First-principles data

Compound; System; Theory; Remark; Result
diamond (C); Feᵢ defect, charge-neutral, N↑ − N↓ = 2; DFT-PBEsol; from a small supercell, whose images affect the defect strongly; "interatomic distance r between Fe and its 5th–7th closest C atoms 1.84 angstrom; bond-stretching force constant k between Fe and its 5th through 7th closest C atoms 17.1 eV/Å²; interatomic distance r between Fe and its 8th–10th closest C atoms 2.00 angstrom; bond-stretching force constant k between Fe and its 8th through 10th closest C atoms 8.8 eV/Å²"
4H-CSi; Feᵢ defect, 4H structure, charge-neutral, spin moment 2 μ_B; DFT-PBEsol; "from a small supercell, whose images affect the defect strongly; rough, as its distortion may be an artifact of one k-point"; "4th shortest Fe–C interatomic distance 2.05 angstrom; k_stretch(Fe–C) for the 4th nearest C 9.6 eV/Å²; d_NN(Fe–Si) 2.21 angstrom; radial force constant of the shortest Fe–Si pair 8.4 eV/Å²; d(Fe–Si) for the 2nd closest Si atom 2.23 angstrom; radial Fe–Si force constant k_r (2nd closest neighbouring Si atom) 7.4 eV/Å²"